First-principles data

β-ZrF4(100) with one added ZrF4 unit, reaction Zr* + 4 F* → ZrF4(g) at the added Zr atom (originally bonded to 6 F), A = 1.54 nm² per surface cell / ωB97M-V//r2SCAN+rVV10 (remark: not checked against measurements) / desorption energy of the etch product 2.04 eV
α-AlF3 (01-12) surface with one additional AlF3 unit on it, reaction Al(NH3)* + 3 F* → AlF3(NH3)(g) at the added Al atom (originally bonded to 5 F), A = 1.92 nm² per surface cell / r2SCAN+rVV10 (remark: not checked against measurements; a state may be metastable) / desorption energy of the etch product 2.77 eV
clean (111) surface of bixbyite In2O3, reaction InCl3(en)* + 3 H* (on O) → In vacancy holding 3 H + InCl3(en)(g) (en = ethylenediamine) at a top In atom (originally bonded to 5 O), A = 1.78 nm² per surface cell / ωB97M-V//r2SCAN+rVV10 (remark: not checked against measurements; a state may be metastable; the last uptake includes an O atom's return to its site) / desorption energy of the etch product 3.70 eV
a-HfO2 surface, F surface density 6.7 nm⁻², reaction Hf(acac)3* + F* → Hf vacancy + HfF(acac)3(g) at a top Hf atom (originally bonded to 5 F and 1 O), A = 1.19 nm² per surface cell / rev-vdW-DF2//r2SCAN+rVV10 (remark: not checked against measurements; a state may be metastable; crowded by its periodic images; one patch of a glass that a learned potential made; the surface is metastable, as it has a lower form) / desorption energy of the etch product 3.67 eV
fluorinated α-phase Al2O3(0001) with 15.3 F per square nanometre, reaction AlCl2* + F* → Al vacancy + AlFCl2(g) at a top Al atom (originally bonded to 3 O and 3 F), A = 1.37 nm² per surface cell / ωB97M-V//r2SCAN+rVV10 (remark: not checked against measurements; a state may be metastable) / desorption energy of the etch product 2.78 eV
amorphous-phase HfF4, reaction Hf(C2H5)* + 3 F* → Hf vacancy + HfF3(C2H5)(g) at a top Hf atom (originally bonded to 6 F), A = 1.39 nm² per surface cell / r2SCAN+rVV10 (remark: not checked against measurements; one site of one small amorphous model) / desorption energy of the etch product 2.96 eV
β-ZrF4(-111), reaction Zr(acac)3* + F* → Zr vacancy + ZrF(acac)3(g) at a top Zr atom (originally bonded to 6 F), 1.80 nm² cell / RPBE//r2SCAN+rVV10 (remark: not checked against measurements) / desorption energy of the etch product -0.52 eV
fluorinated β-Ga2O3(010), with 11.6 F per nm², reaction GaBr2* + F* → Ga vacancy + GaFBr2(g) at a top Ga atom (originally bonded to 3 F and 2 O), 1.37 nm² cell / RPBE//r2SCAN+rVV10 (remark: not checked against measurements; a state may be metastable; the surface is metastable, as it has a lower form) / desorption energy of the etch product 1.43 eV
LaF3(0001) slab, reaction La(CH3COO)3* → La vacancy + La(CH3COO)3(g) at a top La atom (originally bonded to 9 F), A = 1.33 nm² per surface cell / ωB97M-V//r2SCAN+rVV10 (remark: not checked against measurements) / desorption energy of the etch product 6.70 eV